bare GaN(10-10), surface Ga atom (bonded to H and 3 N; 0.1 Å above the adsorbate-free surface's top heavy atom) beside reacted GeH4 (split into GeH3 (on N) and H (on Ga)), coverage 1.01 per nm² by r2SCAN on r2SCAN+rVV10 geometries (remark: other products may be lower) → Bader charge of Ga (ground state) 1.46 e, Bader charge of Ga (with the core hole, counting its charge) 1.78 e